Formula & Case & Method & Result \\
\hline
antipolar orthorhombic (Pbca) HfO$_2$ doped with 25 cat.% Ge & zero stress, one Hf$_{24}$Ge$_8$O$_{64}$ special quasirandom structure (SQS) & r2SCAN+rVV10 & ECN of Ge 5.0; mean Ge bond length 1.875 Å; ECN of Hf 6.6; mean Hf bond length 2.125 Å; ECN of O 2.9; mean O bond length 2.039 Å \\
gaseous GeH(OMe)3 & name: trimethoxygermane & ωB97M-V without VV10//ωB97X-D3(BJ) & electric dipole moment 1.42 D \\